{"formula": "decomposition of adsorbed CH2C(C)O to adsorbed CH2 and adsorbed CCO on the Ru(0001) surface", "xc": "rev-vdW-DF2", "remark": "this method missed its lab check", "intrinsic activation energy of the surface step, from the adsorbed reactant [eV]": 0.54}
{"formula": "decomposition of surface-bound BOH to surface-bound OH and boron adatom on Mo(111)", "xc": "RPBE//rev-vdW-DF2", "intrinsic activation energy of the surface step, from the adsorbed reactant [eV]": 0.75}